First-principles data

Q: What does PBEsol give for strontium at the calcium position in Ca2 Pd1 Zn7 (C222) (1 in 6) (remark: doubtful)?
A: The density of states within about 0.4 eV of the Fermi energy is 0.401 states/eV per atom.

Q: What does optPBE-vdW give for the (110) surface plane of Co1 Mo1 Nb2 (Fm-3m) (4.4 Å film) (remark: doubtful: it includes the strain energy of another functional's geometry)?
A: The specific surface energy is 2.36 J/m^2.

Q: What does HSE06 give for the (010) surface plane of Cs2 K2 O4 Os1 (C2/m) (12.8 Å film)?
A: The EA is 1.81 eV.

Task: estimate the PBEsol result for As substituting for Te (site 2 of 3) in Pb2SeTe (Pm) (1 in 6) (remark: doubtful).
Answer: ΔE_sub 1.03 eV

Task: estimate the LDA result for the (010) surface plane of Co2 Ge2 La2 N1 (C2/m) (3.9 Å film) (remark: doubtful: it includes the strain energy of another functional's geometry).
Answer: specific surface energy 1.57 J/m^2

Q: What does HSE06+D3 give for a 2D form of Al2 Mg2 Se5 (P-3m1) (1 layer)?
A: The theoretical minimum direct band gap is 2.334 eV.

Task: estimate the HSE06 result for the (100) surface plane of Co1 Ir3 (Imm2) (4.0 Å film) (remark: doubtful: it includes the strain energy of another functional's geometry).
Answer: specific surface energy 2.92 J/m^2

Task: estimate the PBEsol+SOC result for the (110) surface plane of Sn1 Ti2 V1 (P4/mmm) (4.7 Å film).
Answer: magnetization M 0.59 Bohr magnetons per atom